Compound; Symmetry; System; Functional; Remark; Result
Mn2AlB2 MAB phase; Cmmm; -1.2% biaxial strain in the (100) plane; optB88-vdW; -; net moment 0.09 μB per atom
F6 Ga1 In1 Sn1; P3, trigonal; -; hybrid DFT (HSE06); -; theoretical smallest direct gap 4.153 eV
Co1 Mo5 Ti2; Pmmm, orthorhombic; +1% uniaxial deformation along [100]; PET-OMat-S (machine-learned potential); -; volume 15.2 Å³ per atom
Ca1 Co1 Ga4 Pt2; R-3m, rhombohedral; -; DFT (PBEsol); -; "density of states within about 0.2 eV of the Fermi level 0.494 states/eV per atom; spin polarisation near the Fermi level -17.21 %; largest spin moment on one atom 0.611 μB"
Hf2 Se7 Te1 Zr2; Pm, monoclinic; -; DFT (r2SCAN); doubtful: it includes the strain energy of another functional's geometry; energy of formation -1.50 eV per atom
Al3 Ga1 N2 P2; P3m1, trigonal; -; MACE-MPA-0 (machine-learned potential); -; energy of formation -0.57 eV per atom
Ag1 Au1 Na2 Te2; Ama2, orthorhombic; -; DFT (r2SCAN); -; "density 6.307 g/cm³; mean distance to the nearest neighbour 2.928 Å; lattice constant a 8.329 Å; lattice constant b 16.30 Å; lattice constant c 9.404 Å"
Ba2PtO2F2; I4/mmm; -; DFT (PBEsol); -; energy of formation -2.49 eV per atom